DFT results

Within r2SCAN + Kubo-Greenwood on PBEsol geometries, random substitution of tantalum by palladium in Ta [Im3̄m] (concentration of 12.0 per 100 host sites, no thermal vibrations, isotropic average) is found to have a residual resistivity of 51.3 μΩ cm and a residual resistivity per defect concentration of 4.3 μΩ cm per % of sites.

Random substitution of nickel by titanium in NiSi [Pnma] (24% of Ni sites, equivalent to 12.0 per 100 total lattice sites, no thermal vibrations, isotropic average) was studied in PBEsol + Kubo-Greenwood (remark: the lattice partly rebuilt itself on relaxing; a cell changed shape, which a film might not allow), where its residual resistivity equals 190 μΩ cm and its residual resistivity per defect concentration equals 16 μΩ cm per % of sites.

Within LDA + Kubo-Greenwood on PBEsol geometries, random substitution of rhodium by silver in Rh [Fm3̄m] (concentration of 5.8 per 100 host sites, no thermal vibrations, isotropic average) is found to have a residual resistivity of 12.8 μΩ cm and a residual resistivity per defect concentration of 2.2 μΩ cm per % of sites.